{"formula": "TiCu2F8", "sg": "P-3m1", "xc": "r2SCAN", "formation energy per atom [eV per atom]": -2.5}
{"formula": "CoNi₂Al₂", "sg": "#166", "xc": "MACE-MPA-0 (machine-learned potential)", "formation energy per atom [eV per atom]": -0.2}
{"formula": "PtAuCuIn", "sg": "#119", "xc": "PET-OMat-S (machine-learned potential)", "formation energy per atom [eV per atom]": -0.2}
{"formula": "ZnGePAs", "sg": "#9", "xc": "LDA", "formation energy per atom [eV per atom]": -0.1}
{"formula": "W₃Se₄STe", "sg": "#8", "xc": "r2SCAN+D3(BJ)", "formation energy per atom [eV per atom]": -0.6}
{"formula": "Mg₅InGa₂", "sg": "#21", "xc": "MACE-MPA-0 (machine-learned potential)", "formation energy per atom [eV per atom]": -0.1}
{"formula": "LiYF₄", "sg": "#88", "xc": "vdW-DF-cx", "remark": "doubtful: it includes the strain energy of another functional's geometry", "formation energy per atom [eV per atom]": -3.9}
{"formula": "InGaAlP₃", "sg": "#9", "xc": "PET-OMat-S+D3(BJ) (machine-learned potential)", "formation energy per atom [eV per atom]": -0.4}
{"formula": "ZrTi₂Pt₂NiGe₃", "sg": "#8", "xc": "LDA", "remark": "doubtful: it includes the strain energy of another functional's geometry", "formation energy per atom [eV per atom]": -0.9}
{"formula": "Mn₂FePtNiPd₇", "sg": "#8", "xc": "HSE06", "remark": "doubtful: it includes the strain energy of another functional's geometry", "formation energy per atom [eV per atom]": -0.5}
{"formula": "Pt₃Cu₂Al₂", "sg": "#160", "xc": "PET-MAD-S 1.6 (machine-learned potential)", "formation energy per atom [eV per atom]": -0.3}
{"formula": "ordered Cs₀.₂₅K₀.₇₅AgF₃", "sg": "#89", "xc": "PBEsol", "formation energy per atom [eV per atom]": -1.9}
{"formula": "Co3Pd2Ni3", "sg": "P3m1", "xc": "LDA", "remark": "doubtful: it includes the strain energy of another functional's geometry", "formation energy per atom [eV per atom]": 0.1}
{"formula": "PbSe₂", "sg": "#140", "xc": "HSE06", "remark": "doubtful: it includes the strain energy of another functional's geometry", "formation energy per atom [eV per atom]": -0.4}
{"formula": "GeGaSbSe", "sg": "#156", "xc": "MS1", "remark": "doubtful: it includes the strain energy of another functional's geometry", "formation energy per atom [eV per atom]": -0.2}
{"formula": "TaPd₉Ga₂", "sg": "#139", "xc": "BEEF-vdW", "remark": "doubtful: it includes the strain energy of another functional's geometry", "formation energy per atom [eV per atom]": -0.4}
{"formula": "ZnAg", "sg": "#227", "xc": "HSE06", "formation energy per atom [eV per atom]": 0.0, "experimental value": "ZnAg (β-brass (B2), Pm-3m): formation enthalpy -6.27 kJ/mol, or -0.0325 eV/atom (298 K)"}
{"formula": "Ru₃Ir", "sg": "#187", "xc": "HSE06", "remark": "doubtful: it includes the strain energy of another functional's geometry", "formation energy per atom [eV per atom]": 0.0}
{"formula": "HP2-SiS₂", "xc": "r2SCAN", "formation energy per atom [eV per atom]": -0.8, "experimental value": "SiS2 (Ibam): formation enthalpy -250.6 kJ/mol (298 K)"}
{"formula": "RbKMgH4", "sg": "I4mm", "xc": "HSE06", "formation energy per atom [eV per atom]": -0.3}
{"formula": "RhCo₂Al₃", "sg": "#123", "xc": "r2SCAN", "formation energy per atom [eV per atom]": -0.7}
{"formula": "LaGaTeSe", "sg": "#6", "xc": "WC", "formation energy per atom [eV per atom]": -1.2}
{"formula": "Hf₂Zr₂SO₅", "sg": "#1", "xc": "MS-PBEl", "remark": "doubtful: it includes the strain energy of another functional's geometry", "formation energy per atom [eV per atom]": -2.6}
{"formula": "WRh₂Cu", "sg": "#139", "xc": "WC", "remark": "doubtful: it includes the strain energy of another functional's geometry", "formation energy per atom [eV per atom]": -0.1}
{"formula": "SrCa3Mg4", "sg": "P4/mmm", "xc": "LAK", "formation energy per atom [eV per atom]": -0.1}
{"formula": "Co4PtNi8", "sg": "C2/m", "xc": "r2SCAN", "formation energy per atom [eV per atom]": 0.0}
{"formula": "Ag₄Zn₅", "sg": "#139", "xc": "HSE06", "remark": "doubtful: it includes the strain energy of another functional's geometry", "formation energy per atom [eV per atom]": 0.0}
{"formula": "Ca₃IrSn₃", "sg": "#12", "xc": "HSE06", "remark": "doubtful: it includes the strain energy of another functional's geometry", "formation energy per atom [eV per atom]": -0.7}
{"formula": "Fe₂Co₃Ni₃B₄", "sg": "#38", "xc": "PBEsol", "formation energy per atom [eV per atom]": -0.3}
{"formula": "MoVS₄", "sg": "#8", "xc": "LDA", "remark": "doubtful: it includes the strain energy of another functional's geometry", "formation energy per atom [eV per atom]": -1.1}
{"formula": "Zr₅TaRu₈AlGa", "sg": "#10", "xc": "r2SCAN", "formation energy per atom [eV per atom]": -0.7}
{"formula": "ZrNb₂WN₄", "sg": "#156", "xc": "r2SCAN+SOC", "remark": "doubtful: it includes the strain energy of another functional's geometry", "formation energy per atom [eV per atom]": -1.1}